- amorphous InGaZnO4 of low density (5.24 g/cm³), O atom (neighbours Zn at 1.97 Å (which has 4 O), Zn at 1.98 Å (4 O), In at 2.16 Å (6 O), In at 2.18 Å (5 O); 3.59 Å from the defect) at an O vacancy (charge +1; the missing O was bonded to 2 In and 1 Zn; nearest metals In at 2.0 Å, In at 2.0 Å, Zn at 2.2 Å, Zn at 3.1 Å and Ga at 3.1 Å): DFT (r2SCAN) (remark: not checked against measurements; a learned potential made the glass; this form is never the stable one in HSE06) contact hyperfine parameter for O-17 -52.2 MHz, ¹⁷O hyperfine coupling A<sub>xx</sub> (smallest-magnitude principal value) -44.6 MHz, ¹⁷O hyperfine coupling A<sub>yy</sub> (intermediate-magnitude principal value) -44.7 MHz, ¹⁷O hyperfine principal value (largest in magnitude) -67.4 MHz
- amorphous InGaO_x (In/Ga = 1/2), O atom (neighbours Ga at 1.85 Å (which has 3 O), Ga at 1.87 Å (4 O), Ga at 2.06 Å (6 O); 2.7 Å from the defect) at an O vacancy (charge +1; the missing O was bonded to 1 In and 2 Ga; nearest metals Ga at 1.5 Å, Ga at 1.9 Å, In at 2.4 Å, Ga at 3.5 Å and Ga at 3.5 Å): DFT (r2SCAN) (remark: not checked against measurements; a learned potential made the glass; this form is never the stable one in HSE06) contact hyperfine parameter for O-17 -27.9 MHz, ¹⁷O hyperfine coupling A<sub>xx</sub> (smallest-magnitude principal value) -14.3 MHz, ¹⁷O hyperfine coupling A<sub>yy</sub> (intermediate-magnitude principal value) -14.7 MHz, ¹⁷O hyperfine principal value (largest in magnitude) -54.5 MHz
- amorphous InGaO_x (In/Ga = 3/1), O atom (neighbours Ga at 1.89 Å (which has 3 O), In at 2.22 Å (5 O), In at 2.27 Å (6 O), In at 2.36 Å (5 O); 2.65 Å from the defect) at an O vacancy (charge +1; the missing O was bonded to 3 In and 1 Ga; nearest metals Ga at 1.8 Å, In at 2.3 Å, In at 2.4 Å, In at 3.2 Å and In at 3.7 Å): DFT (r2SCAN) (remark: not checked against measurements; a learned potential made the glass; it may ionize in a larger cell; this form is never the stable one in HSE06) contact hyperfine parameter for O-17 -85.0 MHz, ¹⁷O hyperfine coupling A<sub>xx</sub> (smallest-magnitude principal value) -74.0 MHz, ¹⁷O hyperfine coupling A<sub>yy</sub> (intermediate-magnitude principal value) -75.0 MHz, ¹⁷O hyperfine principal value (largest in magnitude) -107 MHz
- amorphous In-Ga-Zn oxide (In:Ga:Zn = 1:4:1), O atom (neighbours Ga at 1.90 Å (which has 4 O), Ga at 1.91 Å (4 O), In at 2.25 Å (4 O), Zn at 2.48 Å (5 O); 3.08 Å from the defect) at an O vacancy (charge +1; the missing O was bonded to 1 In and 1 Ga; nearest metals Ga at 1.9 Å, In at 1.9 Å, Ga at 2.7 Å, Zn at 3.0 Å and Ga at 3.6 Å): DFT (r2SCAN) (remark: not checked against measurements; a learned potential made the glass; this form is never the stable one in HSE06) contact hyperfine parameter for O-17 -63.7 MHz, ¹⁷O hyperfine coupling A<sub>xx</sub> (smallest-magnitude principal value) -50.1 MHz, ¹⁷O hyperfine coupling A<sub>yy</sub> (intermediate-magnitude principal value) -50.5 MHz, ¹⁷O hyperfine principal value (largest in magnitude) -90.4 MHz
- amorphous InZnO_x (In/Zn = 1/2), O atom (neighbours Zn at 2.00 Å (which has 4 O), Zn at 2.03 Å (5 O), Zn at 2.04 Å (4 O), In at 2.19 Å (5 O); 2.38 Å from the defect) with the most spin in its sphere at interstitial H (charge 0; as H on metal; nearest metals Zn at 1.7 Å, Zn at 1.8 Å, Zn at 2.5 Å, Zn at 3.1 Å and In at 3.3 Å): DFT (r2SCAN) (remark: a learned potential made the glass; the structure isn't a minimum in HSE06; this form is never the stable one in HSE06) contact hyperfine parameter for O-17 -30.0 MHz, ¹⁷O hyperfine coupling A<sub>xx</sub> (smallest-magnitude principal value) -1.0 MHz, ¹⁷O hyperfine coupling A<sub>yy</sub> (intermediate-magnitude principal value) -1.0 MHz, ¹⁷O hyperfine principal value (largest in magnitude) -87.0 MHz
- amorphous In2O3, O atom (neighbours In at 2.08 Å (which has 4 O), In at 2.16 Å (4 O), In at 2.31 Å (7 O), In at 2.34 Å (5 O); 2.4 Å from the defect) at an O vacancy (charge +1; the missing O was bonded to 3 In; nearest metals In at 2.0 Å, In at 2.1 Å, In at 2.5 Å, In at 3.4 Å and In at 3.7 Å): HSE06 on r2SCAN geometries (remark: not checked against measurements; a learned potential made the glass; this form is never the stable one in HSE06) contact hyperfine parameter for O-17 -43.9 MHz, ¹⁷O hyperfine coupling A<sub>xx</sub> (smallest-magnitude principal value) -32.0 MHz, ¹⁷O hyperfine coupling A<sub>yy</sub> (intermediate-magnitude principal value) -32.4 MHz, ¹⁷O hyperfine principal value (largest in magnitude) -67.3 MHz
- amorphous In-Ga-Zn oxide (In:Ga:Zn = 4:1:1), O atom (neighbours In at 2.07 Å (which has 6 O), In at 2.16 Å (4 O), In at 2.28 Å (6 O), In at 2.51 Å (6 O); 3.25 Å from the defect) at an O vacancy (charge +1; the missing O was bonded to 2 In and 1 Ga; nearest metals In at 1.9 Å, In at 2.0 Å, Ga at 2.8 Å, In at 3.2 Å and In at 4.0 Å): HSE06 on r2SCAN geometries (remark: not checked against measurements; a learned potential made the glass; it may ionize in a larger cell; this form is never the stable one in HSE06) contact hyperfine parameter for O-17 -37.5 MHz, ¹⁷O hyperfine coupling A<sub>xx</sub> (smallest-magnitude principal value) -29.9 MHz, ¹⁷O hyperfine coupling A<sub>yy</sub> (intermediate-magnitude principal value) -30.0 MHz, ¹⁷O hyperfine principal value (largest in magnitude) -52.6 MHz
- amorphous 1:3:2 indium-gallium-zinc oxide, O atom (neighbours Ga at 1.91 Å (which has 4 O), Zn at 2.00 Å (4 O), In at 2.16 Å (4 O), Zn at 2.22 Å (4 O); 3.09 Å from the defect) at an O vacancy holding one H (charge 0; as H on metal; the missing O was bonded to 2 In and 1 Ga; nearest metals In at 1.7 Å, In at 2.0 Å, Ga at 2.2 Å, Zn at 3.4 Å and Zn at 3.5 Å): HSE06 on r2SCAN geometries (remark: not checked against measurements; a learned potential made the glass; this form is never the stable one in HSE06) contact hyperfine parameter for O-17 -45.1 MHz, ¹⁷O hyperfine coupling A<sub>xx</sub> (smallest-magnitude principal value) -38.7 MHz, ¹⁷O hyperfine coupling A<sub>yy</sub> (intermediate-magnitude principal value) -39.0 MHz, ¹⁷O hyperfine principal value (largest in magnitude) -57.6 MHz
- amorphous 4:2:3 indium-gallium-zinc oxide, O atom (neighbours Ga at 1.90 Å (which has 4 O), Ga at 1.92 Å (4 O), In at 2.17 Å (3 O); 3.79 Å from the defect) at an O vacancy holding one H (charge 0; as H on metal; the missing O was bonded to 2 In and 1 Zn; nearest metals In at 1.8 Å, Zn at 2.0 Å, In at 2.2 Å, In at 3.5 Å and Ga at 3.5 Å): LAK on r2SCAN geometries (remark: not checked against measurements; a learned potential made the glass; it may ionize in a larger cell; this form is never the stable one in HSE06) contact hyperfine parameter for O-17 -33.8 MHz, ¹⁷O hyperfine coupling A<sub>xx</sub> (smallest-magnitude principal value) -26.0 MHz, ¹⁷O hyperfine coupling A<sub>yy</sub> (intermediate-magnitude principal value) -26.2 MHz, ¹⁷O hyperfine principal value (largest in magnitude) -49.3 MHz
- amorphous InZnO_x (In/Zn = 1/5), O atom (neighbours Zn at 1.88 Å (which has 4 O), Zn at 1.91 Å (4 O), Zn at 1.91 Å (3 O); 3.13 Å from the defect) at an O vacancy (charge +1; the missing O was bonded to 4 Zn; nearest metals Zn at 1.8 Å, Zn at 2.1 Å, Zn at 2.3 Å, Zn at 2.6 Å and Zn at 3.6 Å): DFT (r2SCAN) (remark: not checked against measurements; a learned potential made the glass; it may ionize in a larger cell; this form is never the stable one in HSE06) contact hyperfine parameter for O-17 -60.4 MHz, ¹⁷O hyperfine coupling A<sub>xx</sub> (smallest-magnitude principal value) -50.5 MHz, ¹⁷O hyperfine coupling A<sub>yy</sub> (intermediate-magnitude principal value) -50.8 MHz, ¹⁷O hyperfine principal value (largest in magnitude) -79.9 MHz
- amorphous GaZnO_x (Ga/Zn = 1/2), O atom (neighbours Ga at 1.83 Å (which has 3 O), Zn at 1.92 Å (4 O), Zn at 1.97 Å (4 O); 3.63 Å from the defect) at an O vacancy holding one H (charge 0; as H on metal; the missing O was bonded to 1 Ga and 3 Zn; nearest metals Ga at 2.0 Å, Zn at 2.0 Å, Zn at 2.3 Å, Zn at 2.6 Å and Ga at 3.5 Å): LAK on r2SCAN geometries (remark: not checked against measurements; a learned potential made the glass; this form is never the stable one in HSE06) contact hyperfine parameter for O-17 -75.0 MHz, ¹⁷O hyperfine coupling A<sub>xx</sub> (smallest-magnitude principal value) -62.0 MHz, ¹⁷O hyperfine coupling A<sub>yy</sub> (intermediate-magnitude principal value) -62.0 MHz, ¹⁷O hyperfine principal value (largest in magnitude) -100 MHz
- amorphous GaZnO_x (Ga/Zn = 5/1), O atom (neighbours Ga at 1.84 Å (which has 4 O), Ga at 1.89 Å (5 O), Ga at 2.03 Å (5 O); H at 1.88 Å; 1.88 Å from the defect) at interstitial H (charge 0; as H on metal; nearest metals Ga at 2.0 Å, Ga at 2.4 Å, Ga at 2.9 Å, Ga at 3.0 Å and Ga at 3.0 Å): HSE06 on r2SCAN geometries (remark: a learned potential made the glass; this form is never the stable one in HSE06) contact hyperfine parameter for O-17 -76.0 MHz, ¹⁷O hyperfine coupling A<sub>xx</sub> (smallest-magnitude principal value) -54.0 MHz, ¹⁷O hyperfine coupling A<sub>yy</sub> (intermediate-magnitude principal value) -54.0 MHz, ¹⁷O hyperfine principal value (largest in magnitude) -121 MHz
- amorphous 1:1:2 indium-gallium-zinc oxide, O atom (neighbours Ga at 1.83 Å (which has 3 O), Zn at 1.95 Å (4 O), Zn at 1.97 Å (4 O); 2.77 Å from the defect) at an O vacancy (charge +1; the missing O was bonded to 1 In, 1 Ga and 2 Zn; nearest metals Ga at 1.9 Å, Zn at 1.9 Å, In at 2.1 Å, Zn at 2.4 Å and In at 3.3 Å): HSE06 on r2SCAN geometries (remark: not checked against measurements; a learned potential made the glass; it may ionize in a larger cell; this form is never the stable one in HSE06) contact hyperfine parameter for O-17 -49.3 MHz, ¹⁷O hyperfine coupling A<sub>xx</sub> (smallest-magnitude principal value) -37.3 MHz, ¹⁷O hyperfine coupling A<sub>yy</sub> (intermediate-magnitude principal value) -37.6 MHz, ¹⁷O hyperfine principal value (largest in magnitude) -72.9 MHz
- amorphous InGaO_x (In/Ga = 2/1), O atom (neighbours In at 2.17 Å (which has 5 O), In at 2.18 Å (6 O), In at 2.22 Å (5 O), In at 2.29 Å (6 O); 3.82 Å from the defect) at an O vacancy holding one H (charge 0; as H on metal; the missing O was bonded to 2 In and 1 Ga; nearest metals In at 1.9 Å, In at 2.0 Å, Ga at 2.7 Å, In at 3.4 Å and In at 3.6 Å): HSE06 on r2SCAN geometries (remark: not checked against measurements; a learned potential made the glass; it may ionize in a larger cell; this form is never the stable one in HSE06) contact hyperfine parameter for O-17 -58.9 MHz, ¹⁷O hyperfine coupling A<sub>xx</sub> (smallest-magnitude principal value) -46.2 MHz, ¹⁷O hyperfine coupling A<sub>yy</sub> (intermediate-magnitude principal value) -46.9 MHz, ¹⁷O hyperfine principal value (largest in magnitude) -83.6 MHz
- amorphous 2:1:3 indium-gallium-zinc oxide, O atom (neighbours Zn at 2.03 Å (which has 4 O), In at 2.08 Å (4 O), In at 2.25 Å (4 O), In at 2.31 Å (6 O); 2.71 Å from the defect) at an O vacancy (charge +1; the missing O was bonded to 2 In, 1 Ga and 1 Zn; nearest metals In at 1.9 Å, Zn at 2.2 Å, Ga at 2.3 Å, In at 2.8 Å and Zn at 3.7 Å): HSE06 on r2SCAN geometries (remark: not checked against measurements; a learned potential made the glass; this form is never the stable one in HSE06) contact hyperfine parameter for O-17 -67.4 MHz, ¹⁷O hyperfine coupling A<sub>xx</sub> (smallest-magnitude principal value) -54.9 MHz, ¹⁷O hyperfine coupling A<sub>yy</sub> (intermediate-magnitude principal value) -55.7 MHz, ¹⁷O hyperfine principal value (largest in magnitude) -91.5 MHz
- amorphous 1:3:6 indium-gallium-zinc oxide, O atom (neighbours Zn at 1.93 Å (which has 3 O), Zn at 1.95 Å (4 O), Zn at 2.00 Å (4 O), Zn at 2.00 Å (5 O); 2.51 Å from the defect) at interstitial H (charge 0; as H on metal; nearest metals Zn at 1.7 Å, Zn at 1.7 Å, Ga at 2.8 Å, Zn at 2.8 Å and Zn at 3.1 Å): LAK on r2SCAN geometries (remark: a learned potential made the glass; the structure isn't a minimum in HSE06; this form is never the stable one in HSE06) contact hyperfine parameter for O-17 -29.4 MHz, ¹⁷O hyperfine coupling A<sub>xx</sub> (smallest-magnitude principal value) -12.2 MHz, ¹⁷O hyperfine coupling A<sub>yy</sub> (intermediate-magnitude principal value) -12.3 MHz, ¹⁷O hyperfine principal value (largest in magnitude) -63.8 MHz
- amorphous GaZnO_x (Ga/Zn = 1/5), O atom (neighbours Ga at 1.79 Å (which has 3 O), Zn at 1.93 Å (4 O), Zn at 2.04 Å (4 O); 2.87 Å from the defect) at an O vacancy (charge +1; the missing O was bonded to 1 Ga and 2 Zn; nearest metals Ga at 1.8 Å, Zn at 1.9 Å, Zn at 2.0 Å, Zn at 3.2 Å and Ga at 3.2 Å): HSE06 on r2SCAN geometries (remark: not checked against measurements; a learned potential made the glass; this form is never the stable one in HSE06) contact hyperfine parameter for O-17 -24.3 MHz, ¹⁷O hyperfine coupling A<sub>xx</sub> (smallest-magnitude principal value) -11.3 MHz, ¹⁷O hyperfine coupling A<sub>yy</sub> (intermediate-magnitude principal value) -11.9 MHz, ¹⁷O hyperfine principal value (largest in magnitude) -49.7 MHz
- amorphous InZnO_x (In/Zn = 1/1), O atom (neighbours Zn at 2.04 Å (which has 4 O), In at 2.09 Å (4 O), In at 2.21 Å (6 O), In at 2.26 Å (6 O); 3.61 Å from the defect) at an O vacancy (charge +1; the missing O was bonded to 2 In and 1 Zn; nearest metals In at 2.0 Å, Zn at 2.1 Å, In at 2.2 Å, In at 3.1 Å and In at 3.3 Å): HSE06 on r2SCAN geometries (remark: not checked against measurements; a learned potential made the glass; it may ionize in a larger cell; this form is never the stable one in HSE06) contact hyperfine parameter for O-17 -28.9 MHz, ¹⁷O hyperfine coupling A<sub>xx</sub> (smallest-magnitude principal value) -21.7 MHz, ¹⁷O hyperfine coupling A<sub>yy</sub> (intermediate-magnitude principal value) -21.8 MHz, ¹⁷O hyperfine principal value (largest in magnitude) -43.1 MHz
- amorphous In-Zn oxide (In:Zn = 1:3), O atom (neighbours Zn at 1.90 Å (which has 4 O), Zn at 1.92 Å (3 O), Zn at 2.13 Å (5 O), Zn at 2.16 Å (5 O); 3.42 Å from the defect) at an O vacancy (charge +1; the missing O was bonded to 1 In and 3 Zn; nearest metals Zn at 1.8 Å, Zn at 2.0 Å, Zn at 2.4 Å, In at 2.6 Å and Zn at 3.1 Å): LAK on r2SCAN geometries (remark: not checked against measurements; a learned potential made the glass; it may ionize in a larger cell; this form is never the stable one in HSE06) contact hyperfine parameter for O-17 -21.3 MHz, ¹⁷O hyperfine coupling A<sub>xx</sub> (smallest-magnitude principal value) -14.4 MHz, ¹⁷O hyperfine coupling A<sub>yy</sub> (intermediate-magnitude principal value) -14.5 MHz, ¹⁷O hyperfine principal value (largest in magnitude) -34.8 MHz
- amorphous GaZnO_x (Ga/Zn = 1/1), O atom (neighbours Ga at 1.87 Å (which has 3 O), Ga at 1.93 Å (5 O), Zn at 2.10 Å (4 O), Zn at 2.21 Å (5 O); 2.3 Å from the defect) at an O vacancy (charge +1; the missing O was bonded to 1 Ga and 2 Zn; nearest metals Ga at 1.8 Å, Zn at 2.1 Å, Zn at 2.2 Å, Ga at 2.9 Å and Ga at 3.3 Å): DFT (r2SCAN) (remark: not checked against measurements; a learned potential made the glass; this form is never the stable one in HSE06) contact hyperfine parameter for O-17 -77.0 MHz, ¹⁷O hyperfine coupling A<sub>xx</sub> (smallest-magnitude principal value) -59.0 MHz, ¹⁷O hyperfine coupling A<sub>yy</sub> (intermediate-magnitude principal value) -59.0 MHz, ¹⁷O hyperfine principal value (largest in magnitude) -113 MHz
- amorphous 2:1:2 indium-gallium-zinc oxide, O atom (neighbours Ga at 2.00 Å (which has 5 O), In at 2.15 Å (4 O), In at 2.28 Å (6 O), In at 2.41 Å (6 O); 3.18 Å from the defect) at an O vacancy (charge +1; the missing O was bonded to 2 In and 1 Ga; nearest metals In at 1.7 Å, In at 2.1 Å, Ga at 2.1 Å, Ga at 3.2 Å and Zn at 3.4 Å): LAK on r2SCAN geometries (remark: not checked against measurements; a learned potential made the glass; it may ionize in a larger cell; this form is never the stable one in HSE06) contact hyperfine parameter for O-17 -55.7 MHz, ¹⁷O hyperfine coupling A<sub>xx</sub> (smallest-magnitude principal value) -43.9 MHz, ¹⁷O hyperfine coupling A<sub>yy</sub> (intermediate-magnitude principal value) -44.1 MHz, ¹⁷O hyperfine principal value (largest in magnitude) -79.1 MHz
- amorphous 1:1:4 indium-gallium-zinc oxide, O atom (neighbours Ga at 1.87 Å (which has 4 O), Zn at 1.97 Å (3 O), Zn at 2.02 Å (4 O), Zn at 2.10 Å (5 O); 2.85 Å from the defect) at an O vacancy (charge +1; the missing O was bonded to 1 In and 3 Zn; nearest metals Zn at 1.7 Å, Zn at 1.9 Å, In at 2.1 Å, Zn at 2.5 Å and Ga at 3.6 Å): HSE06 on r2SCAN geometries (remark: not checked against measurements; a learned potential made the glass; it may ionize in a larger cell; this form is never the stable one in HSE06) contact hyperfine parameter for O-17 -44.7 MHz, ¹⁷O hyperfine coupling A<sub>xx</sub> (smallest-magnitude principal value) -36.8 MHz, ¹⁷O hyperfine coupling A<sub>yy</sub> (intermediate-magnitude principal value) -37.0 MHz, ¹⁷O hyperfine principal value (largest in magnitude) -60.4 MHz
- amorphous In-Ga-Zn oxide (In:Ga:Zn = 3:1:2), O atom (neighbours Zn at 1.98 Å (which has 4 O), Zn at 1.99 Å (4 O), In at 2.12 Å (5 O), In at 2.20 Å (4 O); 2.84 Å from the defect) at an O vacancy (charge +1; the missing O was bonded to 4 In; nearest metals In at 1.9 Å, In at 2.2 Å, In at 2.3 Å, In at 2.4 Å and Ga at 3.4 Å): HSE06 on r2SCAN geometries (remark: not checked against measurements; a learned potential made the glass; it may ionize in a larger cell) contact hyperfine parameter for O-17 -98.0 MHz, ¹⁷O hyperfine coupling A<sub>xx</sub> (smallest-magnitude principal value) -80.0 MHz, ¹⁷O hyperfine coupling A<sub>yy</sub> (intermediate-magnitude principal value) -81.0 MHz, ¹⁷O hyperfine principal value (largest in magnitude) -133 MHz
- amorphous InGaO_x (In/Ga = 1/5), O atom (neighbours Ga at 1.85 Å (which has 3 O), Ga at 1.93 Å (4 O), Ga at 2.04 Å (5 O); 2.67 Å from the defect) at an O vacancy (charge +1; the missing O was bonded to 3 Ga; nearest metals Ga at 1.7 Å, Ga at 1.8 Å, Ga at 2.3 Å, Ga at 2.7 Å and Ga at 3.4 Å): LAK on r2SCAN geometries (remark: not checked against measurements; a learned potential made the glass; the structure isn't a minimum in HSE06; this form is never the stable one in HSE06) contact hyperfine parameter for O-17 -64.9 MHz, ¹⁷O hyperfine coupling A<sub>xx</sub> (smallest-magnitude principal value) -48.5 MHz, ¹⁷O hyperfine coupling A<sub>yy</sub> (intermediate-magnitude principal value) -49.2 MHz, ¹⁷O hyperfine principal value (largest in magnitude) -97.1 MHz
- amorphous In-Ga-Zn oxide (In:Ga:Zn = 5:1:3), O atom (neighbours Ga at 1.88 Å (which has 3 O), Ga at 1.91 Å (4 O), Zn at 2.10 Å (5 O), In at 2.33 Å (5 O); 2.9 Å from the defect) at an O vacancy (charge +1; the missing O was bonded to 1 Ga and 2 Zn; nearest metals Ga at 1.8 Å, Zn at 2.0 Å, Zn at 2.2 Å, In at 2.9 Å and Ga at 3.4 Å): HSE06 on r2SCAN geometries (remark: not checked against measurements; a learned potential made the glass; this form is never the stable one in HSE06) contact hyperfine parameter for O-17 -34.2 MHz, ¹⁷O hyperfine coupling A<sub>xx</sub> (smallest-magnitude principal value) -26.5 MHz, ¹⁷O hyperfine coupling A<sub>yy</sub> (intermediate-magnitude principal value) -26.8 MHz, ¹⁷O hyperfine principal value (largest in magnitude) -49.2 MHz
- amorphous Ga2O3, O atom (neighbours Ga at 1.87 Å (which has 4 O), Ga at 1.92 Å (4 O), Ga at 2.07 Å (5 O); 2.29 Å from the defect) at an O vacancy (charge +1; the missing O was bonded to 3 Ga; nearest metals Ga at 1.7 Å, Ga at 2.0 Å, Ga at 2.3 Å, Ga at 3.1 Å and Ga at 3.2 Å): DFT (r2SCAN) (remark: not checked against measurements; a learned potential made the glass; this form is never the stable one in HSE06) contact hyperfine parameter for O-17 -70.3 MHz, ¹⁷O hyperfine coupling A<sub>xx</sub> (smallest-magnitude principal value) -63.3 MHz, ¹⁷O hyperfine coupling A<sub>yy</sub> (intermediate-magnitude principal value) -63.5 MHz, ¹⁷O hyperfine principal value (largest in magnitude) -84.2 MHz
- amorphous 2:1:1 indium-gallium-zinc oxide, O atom (neighbours In at 2.15 Å (which has 5 O), In at 2.18 Å (5 O), In at 2.21 Å (6 O), In at 2.22 Å (5 O); 2.6 Å from the defect) at an O vacancy (charge +1; the missing O was bonded to 3 In and 1 Zn; nearest metals In at 2.0 Å, Zn at 2.1 Å, In at 2.3 Å, In at 2.3 Å and In at 3.7 Å): HSE06 on r2SCAN geometries (remark: not checked against measurements; a learned potential made the glass; it may ionize in a larger cell; this form is never the stable one in HSE06) contact hyperfine parameter for O-17 -91.0 MHz, ¹⁷O hyperfine coupling A<sub>xx</sub> (smallest-magnitude principal value) -84.0 MHz, ¹⁷O hyperfine coupling A<sub>yy</sub> (intermediate-magnitude principal value) -85.0 MHz, ¹⁷O hyperfine principal value (largest in magnitude) -103 MHz
- amorphous InGaO_x (In/Ga = 1/1), O atom (neighbours Ga at 1.88 Å (which has 4 O), In at 2.12 Å (6 O), In at 2.25 Å (6 O); 1.91 Å from the defect) at an O vacancy (charge +1; the missing O was bonded to 1 In and 2 Ga; nearest metals Ga at 1.7 Å, Ga at 2.0 Å, In at 2.3 Å, In at 3.5 Å and In at 3.5 Å): DFT (r2SCAN) (remark: not checked against measurements; a learned potential made the glass; this form is never the stable one in HSE06) contact hyperfine parameter for O-17 -64.9 MHz, ¹⁷O hyperfine coupling A<sub>xx</sub> (smallest-magnitude principal value) -49.7 MHz, ¹⁷O hyperfine coupling A<sub>yy</sub> (intermediate-magnitude principal value) -50.1 MHz, ¹⁷O hyperfine principal value (largest in magnitude) -94.9 MHz